First-principles data

| Compound | Symmetry | System | Theory | Remark | Result |
|---|---|---|---|---|---|
| ZrC | Fm-3m | In migration by the interstitial mechanism | r2SCAN | not checked against measurements | migration barrier in all three dimensions 3.02 eV; transition-state solution energy of In, highest saddle, vs. elemental bulk In 11.52 eV; energy of the true interstitial relative to the lowest-energy configuration, in which it occupies a host site 1.51 eV; diffusion barrier between interstitial sites, excluding paths that rest on a host atom's site 1.51 eV |
| NbC | Fm-3m | rhodium diffusing by the vacancy mechanism, replacing carbon, with a carbon-site vacancy as its partner | PBEsol on r2SCAN geometries | not checked against measurements; the ideal crystal is unstable in this method; activation energies built on it missed their lab check | migration barrier in all three dimensions 2.72 eV; maximum saddle-point energy of the dopant-moving jumps, with the lowest dopant–vacancy pair as zero 1.90 eV |
| diffusion of the N self-interstitial along the Σ5 (001) twist grain boundary in rock-salt TiN | - | - | r2SCAN | not checked against measurements | migration energy along [310] 1.78 eV; migration energy along [-130] 1.78 eV; lowest-direction migration energy relative to bulk 1.15 eV; migration barrier in the easiest direction minus the bulk's, plus the segregation energy -4.57 eV |
| Ta | Im-3m | hafnium diffusing by the vacancy mechanism, replacing tantalum, with a tantalum-site vacancy as its partner | r2SCAN | not checked against measurements | migration barrier in all three dimensions 0.79 eV; maximum saddle-point energy of the dopant-moving jumps, with the lowest dopant–vacancy pair as zero 0.56 eV; binding energy of the solute–vacancy pair (positive values mean binding) 0.43 eV |
| RuSi | Pm-3m | Sc migration by the vacancy mechanism, on Si's site, paired with a vacancy of Si | r2SCAN | not checked against measurements; activation energies built on it missed their lab check | migration barrier in all three dimensions 3.44 eV; maximum saddle-point energy of the dopant-moving jumps, with the lowest dopant–vacancy pair as zero 3.44 eV |
| diffusion of the interstitial N along the Σ11 (113)[1-10] symmetric tilt grain boundary in fluorite NiSi2 | - | - | r2SCAN | not checked against measurements; some host atoms leave their sites in the lowest form | migration energy along [1-10] 1.75 eV; migration energy along [33-2] 1.75 eV; lowest-direction migration energy relative to bulk 1.34 eV; migration barrier in the easiest direction minus the bulk's, plus the segregation energy -0.49 eV |
| atomic Ti adsorbed on the Si-terminated surface of (021)-oriented C49 TiSi2 | - | top atoms rearranged into the most stable geometry found in the bulk-terminated surface cell | RPBE | the same calculation in r2SCAN missed its lab check on pure metals' adatoms; a lower path may exist; may not be converged with the cell's size; uses lower magnetic states in which it wasn't relaxed | migration energy along [100] 1.07 eV; Q∥ (E_f + Em) for diffusion parallel to [100], stoichiometric crystal at 300 °C 2.57 eV; energy barrier for migration parallel to [100] from the lowest metastable minimum on the path 0.75 eV |
| NiAl | Pm-3m | Sn migration by the vacancy mechanism, starting from Sn on Ni's site and a vacancy of Ni, whose lowest pair has Sn moved to Al's site | PBEsol on r2SCAN geometries | not checked against measurements; an upper bound; activation energies built on it missed their lab check | migration barrier in all three dimensions 2.55 eV; maximum saddle-point energy of the dopant-moving jumps, with the lowest dopant–vacancy pair as zero 1.33 eV |